DFT results

CdLiRbS2 (I-4m2, tetragonal), neutral Li-on-Cd antisite defect, simulation box of 25 atoms
functional: DD-RSH-CAM
remark: doubtful: the moment doesn't fit the electron count, so bands are partly filled on this k-mesh
calculated largest energy gap near the Fermi level: 3.563 eV
calculated ε(lowest unoccupied) − ε(highest occupied): 0.000 eV
total spin moment m_s of the cell: 0.750 Bohr magnetons
largest on-site spin moment: 0.077 Bohr magnetons

Ga2Te3 (gallium(III) telluride) (I4_1md, tetragonal), Ti-on-Ga substitution, site fraction 1/12
functional: GW (G0W0@r2SCAN)
remark: doubtful
calculated largest energy gap near the Fermi level: 0.943 eV
calculated ε(lowest unoccupied) − ε(highest occupied): 0.943 eV
observed: undoped Ga2Te3 (sphalerite type, F-43m): band gap = 1.1 eV

MgSnC2O6 (R-3), Ga substituting for C, 1 in 14
functional: DFT-r2SCAN
calculated largest energy gap near the Fermi level: 3.577 eV
calculated ε(lowest unoccupied) − ε(highest occupied): 0.000 eV

Al4AsSb3 (I-42m, tetragonal)
functional: DFT-HSE06
calculated largest energy gap near the Fermi level: 1.668 eV
calculated ε(lowest unoccupied) − ε(highest occupied): 1.668 eV

chalcopyrite BeGeAs2
functional: DFT-HSE06
calculated largest energy gap near the Fermi level: 1.329 eV
calculated ε(lowest unoccupied) − ε(highest occupied): 1.329 eV

SnPb2CaTe4 (P2/m, monoclinic)
functional: GW (G0W0@PBEsol)
calculated largest energy gap near the Fermi level: 0.786 eV
calculated ε(lowest unoccupied) − ε(highest occupied): 0.786 eV

Cr2MgTe4 (Fd-3m, cubic)
functional: DFT-HSE06
calculated largest energy gap near the Fermi level: 0.611 eV
calculated ε(lowest unoccupied) − ε(highest occupied): 0.611 eV
largest on-site spin moment: 3.338 Bohr magnetons

GaIn2BP4 (Pm, monoclinic), neutral Ga-on-In antisite defect (site 1 of 2), simulation box of 32 atoms
functional: DFT (LDA)
calculated largest energy gap near the Fermi level: 0.306 eV
calculated ε(lowest unoccupied) − ε(highest occupied): 0.306 eV

rock-salt gallium nitride (Fm-3m, cubic), Zr-on-Ga substitution, site fraction 1/27
functional: DFT-HSE06
calculated largest energy gap near the Fermi level: 1.977 eV
calculated ε(lowest unoccupied) − ε(highest occupied): 0.000 eV
observed: undoped GaN (2H, P63mc): band gap = 3.39 eV (300 K)

Si2SSe3 (Cm), Cl substituting for Se (site 3 of 3), 1 in 18
functional: DSH
calculated largest energy gap near the Fermi level: 2.355 eV
calculated ε(lowest unoccupied) − ε(highest occupied): 1.537 eV
total spin moment m_s of the cell: 1 Bohr magnetons
largest on-site spin moment: 0.147 Bohr magnetons

PdGeS3 (C2/m), Pt substituting for Pd, 16.7% Pt
functional: HISS+SOC
calculated largest energy gap near the Fermi level: 2.745 eV
calculated ε(lowest unoccupied) − ε(highest occupied): 2.745 eV

KScTl2I6 (R3)
functional: LC-ωPBE
calculated largest energy gap near the Fermi level: 8.171 eV
calculated ε(lowest unoccupied) − ε(highest occupied): 8.171 eV